Calculated properties

According to PBEsol, NiCo2Mo [I-4m2, No. 119] has a lowest optical phonon at the zone centre (negative if imaginary) of 183.1 cm⁻¹. According to PET-MAD-S 1.6 (machine-learned potential), ZnV2N [P6_3/mmc, No. 194] has a lowest optical phonon at the zone centre (negative if imaginary) of 86.52 cm⁻¹. At the EAM (force field) level, Cu8Ag [R-3, No. 148] shows a lowest optical phonon at the zone centre (negative if imaginary) of 82.71 cm⁻¹. At the PBEsol level, Bi2GaIn [C2/m, No. 12] shows a lowest optical phonon at the zone centre (negative if imaginary) of 26.06 cm⁻¹.